First-principles data

## C12H12Cl4AuN2 in P-1, triclinic, at a pressure of 2 GPa
LDA results
density of states within about 0.4 eV of the Fermi level: 0.107 states/eV per atom

## VNb$_{3}$Se$_{8}$ in P-6m2
r2SCAN+rVV10 results
density of states within about 0.4 eV of the Fermi level: 0.361 states/eV per atom
spin polarisation near the Fermi level: -25.46 %
largest spin moment on one atom: 1.215 μB

## Pt$_{2}$Zr$_{2}$Se$_{5}$Te$_{3}$ in Pm, uniaxial [100] strain of +0.8%
r2SCAN+rVV10 results
density of states within about 0.4 eV of the Fermi level: 0.225 states/eV per atom
energy relative to the unstrained cell: 0.391 meV/atom
uniaxial stress, positive in tension: 0.639 GPa

## Pt$_{2}$TiNbS$_{8}$ in C2/m
OFR2 results
density of states within about 0.4 eV of the Fermi level: 0.296 states/eV per atom

## Sc6AsP2Sb3 in C2/m, -1.5% biaxial strain in the (010) plane, other dimensions held
HSE results
density of states within about 0.4 eV of the Fermi level: 0.144 states/eV per atom
energy relative to the unstrained cell: 6.490 meV/atom
mean in-plane stress, positive in tension: -3.257 GPa

## VSeS in Pm, spins alternating (001) planes
rev-vdW-DF2 results
density of states within about 0.4 eV of the Fermi level: 0.617 states/eV per atom
spin polarisation near the Fermi level: -8.47 %
largest spin moment on one atom: 0.631 μB
energy relative to the ferromagnetic start: 0.01 meV per V atom

## MgFe2O3 in Immm
GGA-PBEsol results
density of states within about 0.4 eV of the Fermi level: 0.453 states/eV per atom
spin polarisation near the Fermi level: -78.03 %
largest spin moment on one atom: 3.572 μB

## Al$_{7}$Mo$_{6}$ in R-3m
GGA-PBEsol results
density of states within about 0.4 eV of the Fermi level: 0.565 states/eV per atom
shear modulus (Hill average): 103.3 GPa
Young's modulus (Hill average): 260.4 GPa
elastic constant C11: 332.0 GPa
elastic constant C12: 101.8 GPa
elastic constant C13: 96.30 GPa

## TiNi in P31m
LDA results
density of states within about 0.4 eV of the Fermi level: 1.160 states/eV per atom
largest spin moment on one atom: 0.001 μB

## PtSnTi$_{2}$Se$_{8}$ in P2/m
rev-vdW-DF2 results
density of states within about 0.4 eV of the Fermi level: 0.397 states/eV per atom

## Al$_{12}$NiCo$_{3}$Ta$_{8}$ in R-3m, under an applied pressure of 2.5 GPa
TASK results
density of states within about 0.4 eV of the Fermi level: 0.658 states/eV per atom

## Ni$_{4}$Pt$_{3}$Ge$_{4}$ in P3m1, uniaxial [0001] strain of +0.8%
GGA-PBEsol results
density of states within about 0.4 eV of the Fermi level: 0.463 states/eV per atom
energy relative to the unstrained cell: 0.197 meV/atom
uniaxial stress, positive in tension: 0.631 GPa